DFT results

DFT (PBEsol) gives FeCa4O5 (No. 87) (remark: without LO-TO splitting) a highest phonon wavenumber at q = 0 (without LO–TO splitting) of 440 cm⁻¹.

PET-OMat-S (machine-learned potential) predicts that GaAl2AsSb2 (Cm) (remark: without LO-TO splitting) has a highest phonon wavenumber at q = 0 (without LO–TO splitting) of 330 cm⁻¹.

DFT (PBEsol) gives MoZr2B6 (No. 191) (remark: without LO-TO splitting) a highest phonon wavenumber at q = 0 (without LO–TO splitting) of 868 cm⁻¹.

MACE-MPA-0 (machine-learned potential) gives BaNb2O6 (C2/m) (remark: without LO-TO splitting) a highest phonon wavenumber at q = 0 (without LO–TO splitting) of 796 cm⁻¹.

PET-MAD-S 1.6 (machine-learned potential) predicts that In2La3Ge (No. 164) (remark: without LO-TO splitting) has a highest phonon wavenumber at q = 0 (without LO–TO splitting) of 136 cm⁻¹.

DFT (PBEsol) predicts that SnPb4Se4Te (No. 166) (remark: without LO-TO splitting) has a highest phonon wavenumber at q = 0 (without LO–TO splitting) of 149 cm⁻¹.

SevenNet-l3i5 (machine-learned potential) predicts that TlBa2PCl2 (No. 187) (remark: without LO-TO splitting) has a highest phonon wavenumber at q = 0 (without LO–TO splitting) of 252 cm⁻¹.

MACE-MPA-0 (machine-learned potential) predicts that Zn2Zr3O (No. 213) (remark: without LO-TO splitting) has a highest phonon wavenumber at q = 0 (without LO–TO splitting) of 403 cm⁻¹.

PET-OMat-S+D3(BJ) (machine-learned potential) predicts that BiSb3S2Te4 (Pm) (remark: without LO-TO splitting) has a highest phonon wavenumber at q = 0 (without LO–TO splitting) of 229 cm⁻¹.

DFT (PBEsol) predicts that GaAgSTe (No. 9) (remark: without LO-TO splitting) has a highest phonon wavenumber at q = 0 (without LO–TO splitting) of 323 cm⁻¹.

DFT (PBEsol) predicts that Zr3Ta2AlC2 (P3m1) (remark: without LO-TO splitting) has a highest phonon wavenumber at q = 0 (without LO–TO splitting) of 642 cm⁻¹.

DFT (PBEsol) predicts that FeMnAs (No. 216) (remark: without LO-TO splitting) has a highest phonon wavenumber at q = 0 (without LO–TO splitting) of 275 cm⁻¹.